formula, case, theory, remark, result
bare (001) surface of C54-TiSi₂, "surface Ti atom (bonded to H and 8 Si, and to Si of the adsorbate; level with the adsorbate-free surface's top heavy atom) beside intact adsorbed SiH2, adsorption density 0.64 nm⁻²", RPBE ΔSCF on r²SCAN+rVV10 geometries, "its lab check passed, but had no case like this; the thin slab distorts; the surface is metastable, as it has a lower form; its calibration, in a metal, may not carry over", "Ti 2p3/2 BE (vs. EF, one-point calibration to experiment) 453.77 eV"
bare TiN(100), "surface Ti atom (bonded to 5 N, and to N of the adsorbate; level with the adsorbate-free surface's top heavy atom) beside the adsorbed product of the step SiH3(NSi2H6) → SiH3* + NSi2H6*, coverage 0.86 per nm²", RPBE ΔSCF on r²SCAN+rVV10 geometries, "its lab check passed, but had no case like this; the program warned about the relaxation's electronic state; its calibration, in a metal, may not carry over; the product may have lower forms", "Ti 2p3/2 BE (vs. EF, one-point calibration to experiment) 454.88 eV"
bare anatase-phase TiO₂ (101) substrate, "surface Ti atom (bonded to 5 O, and to Br of the adsorbate; 0.8 Å below the adsorbate-free surface's top heavy atom) beside intact adsorbed HBr, adsorption density 0.86 nm⁻²", PBEsol ΔSCF on r²SCAN+rVV10 geometries, "its lab check passed, but had no case like this; its calibration, in a metal, may not carry over; at best metastable, as a reacted form is lower; less sure for a transition metal in a compound", "Ti 2p3/2 BE (vs. E_vac of the adsorbate-free surface, one-point calibration to experiment) 462.91 eV"
Ti₃AlC(001)–amorphous HfO₂–Ti₃AlC(001) junction, "Ti atom (bonded to 1 H at 1.96 Å, 2 C at 2.07 Å and 2 Al at 2.86 to 2.99 Å; bonded to the added H; 2.2 Å into the electrode from the electrode's other outer plane) at interstitial H (4.0 Å into the electrode from the electrode's outer plane) in a stack", PBEsol ΔSCF on r²SCAN geometries, atoms' shifts narrowly missed their lab check; one small model of the interface; the stack's own moments are left out, Fermi-level-referenced Ti 2p3/2 binding energy (calibrated with one measured line) 454.55 eV; Ti 2p CLS vs. the average BE in the defect-free electrode interior -0.06 eV; Ti 2p initial-state shift with respect to the average binding energy in the electrode interior of the defect-free stack -0.07 eV; contribution of final-state effects to the titanium 2p XPS shift from the mean peak position inside the electrode of the defect-free system 0.01 eV
orthorhombic Hf0.5Zr0.5O2 between TiN(111) electrodes with 5.6 more O per nm², "Ti atom (bonded to 2 N at 2.07 to 2.08 Å, 3 O at 2.11 to 2.58 Å and 1 Cl at 2.35 Å; bonded to the added Cl; in the electrode's outer plane that the polarization points towards) at Cl on N's site (0.9 Å into the electrode from the electrode's outer plane that the polarization points towards) in a stack", LAK ΔSCF on r²SCAN geometries, atoms' shifts narrowly missed their lab check; one small model of the interface; the oxide has a head-to-head domain wall, Fermi-level-referenced Ti 2p3/2 binding energy (calibrated with one measured line) 454.11 eV; Ti 2p CLS vs. the average BE in the defect-free electrode interior -0.91 eV